Computed values

At the DFT (LDA) level, monoclinic Mg$_8$S$_3$O$_5$ in C2 shows a mean distance from O to its 4 nearest neighbours of 2.023 Å and a mean distance from S to its 4 nearest neighbours of 2.332 Å. At the DFT-PBEsol level, monoclinic Mg$_2$CdZnS$_2$O$_2$ in Pm shows a mean distance from O to its 4 nearest neighbours of 2.061 Å and a mean distance from S to its 4 nearest neighbours of 2.421 Å. At the DFT-r2SCAN level, orthorhombic Lu$_2$SO$_2$ in Ima2 shows a mean distance from O to its 4 nearest neighbours of 2.253 Å. At the DFT-r2SCAN level, Y2Lu2S5O in C2 shows a mean distance from O to its 4 nearest neighbours of 2.359 Å and a mean distance from S to its 4 nearest neighbours of 2.715 Å.